Calculated properties

CsRbNa2Ti2O6 (Amm2, No. 38) by hybrid DFT (HSE06) -> average distance between Rb and its 22 nearest neighbours 3.412 angstrom